## intermetallic NaBaHgBi (F-43m)
DFT-PBEsol results
calculated minimum direct energy gap: 0.767 eV

## TiMoSi4C6 (Pmm2)
DFT-PBEsol results
average volume per atom: 11 Å³/atom

## LaPtAl4Ge2 (R-3m), on the lattice of LaNiAl4Ge2
HSE12 results
average DOS within approximately ±0.2 eV of the Fermi level: 0.161 states/eV per atom

## intermetallic Sc2MnRu2Sn (P-3m1)
MACE-MPA-0 (machine-learned potential) results
C44: 65.73 GPa
Poisson's ratio from the Hill-averaged bulk and shear moduli: 0.256
longitudinal acoustic velocity (polycrystalline average): 5.396 km/s
polycrystalline shear wave velocity: 3.089 km/s
Debye temperature from elastic constants: 401.0 K

## CdPbTe2 (R3m)
DFT-HSE06 results
average volume per atom: 41 Å³/atom

## hafnium silver zinc nitride Hf4AgZnN2 (P-6m2)
DFT-PBEsol results
lowest optical phonon frequency at Γ (imaginary shown as negative): 38.27 cm-1

## Ag2CuAsTe4 (I-4), +2% biaxial strain in the (110) plane
PET-OMAD-S (machine-learned potential) results
remark: without LO-TO splitting
ω_max(Γ): 189 cm-1

## silver aluminate (P3m1)
DFT-PBEsol results
enthalpy of formation: -1.9 eV/atom

## CsCl-type RhIn (Pm-3m)
DFT-r2SCAN results
lattice parameter a: 3.204 angstrom
volumetric mass density: 10.99 g/cc
average nearest-neighbor distance: 2.775 angstrom
experiment: a = 3.2 Å (CsCl type (B2))

## intermetallic VPt3Zn2 (P4/mmm)
DFT-HSE06 results
enthalpy of formation: -0.7 eV/atom

## Li2Mg2InGaO6 (C2)
MACE-MPA-0 (machine-learned potential) results
remark: without LO-TO splitting
ω_max(Γ): 584 cm-1

## Zn2SiGeSe6 (R3)
optB86b-vdW results
remark: doubtful: it includes the strain energy of another functional's geometry
enthalpy of formation: -0.3 eV/atom

## thallium iodide (P2_1/m)
AFQMC results
cohesive energy: 2.629 eV/atom
experiment: TlI (Cmcm): cohesive energy = 425 kJ/mol, or 2.2 eV per atom (heats of formation)

## strontium tin oxide SrSn3O4 (P-62c)
MACE-MPA-0 (machine-learned potential) results
remark: without LO-TO splitting
ω_max(Γ): 551 cm-1

## Cd2SeTe (P-4m2)
PBEsol on HSE06 bands + SOC results
hole mobility perpendicular to the c axis at 300 K: 92.23 cm²/(V s)
300 K hole mobility along the crystallographic c axis: 57.96 cm²/(V s)
hole mobility parallel to the applied stress at 300 K: 57.96 cm²/(V s)
300 K mobility of holes averaged over directions perpendicular to the stress: 92.23 cm²/(V s)

## HfGeO4 (Cmmm)
DFT-HSE06 results
calculated band gap: 3.4 eV

## Hg4Se3S (Amm2)
DFT-HSE06 results
mixing energy relative to HgS and HgSe in the P42/mnm structure: 5.789 meV atom⁻¹

## CaAgSeCl (R-3m), +3% biaxial strain in the (0001) plane, other dimensions held
MACE-MPA-0+D3(BJ) (machine-learned potential) results
strain energy per atom: 12.74 meV atom⁻¹
average in-plane stress (σ_xx + σ_yy)/2 (tensile > 0): 2.619 GPa

## InGa3P3As (R3m), -0.5% biaxial strain in the (0001) plane
DFT-PBEsol results
lowest optical phonon frequency at Γ (imaginary shown as negative): 41.48 cm-1

## TaNbCN (Pmn2_1)
DFT-r2SCAN results
electron-phonon interaction constant lambda: 0.520
electron mean free path (EMFP) at 300 K: 5.476 nm

## CdZn4SSe4 (I-4m2)
DFT-PBEsol results
average volume per atom: 23 Å³/atom

## rhombohedral perovskite LaCuO3, +2.4% uniaxial strain along [0001], other dimensions held
DFT-r2SCAN results
average nearest-neighbor distance: 2.064 angstrom
min. Cu–1NN distance: 1.960 angstrom
longest Cu bond length in the first coordination shell: 1.960 angstrom

## calcium rhodium tin germanide CaRh3SnGe (P-6m2)
DFT (LDA) results
remark: doubtful: it includes the strain energy of another functional's geometry
enthalpy of formation: -0.6 eV/atom

## rhombohedral tungsten disulfide
r2SCAN+D3(BJ) results
lowest optical phonon frequency at Γ (imaginary shown as negative): 300.1 cm-1